Calculated properties

1. (0001)-oriented hexagonal Nb2SnB surface (P6_3/mmc, #194), sites: 1: RPA, on RPBE's structures RPA adsorption energy of F -2.26 eV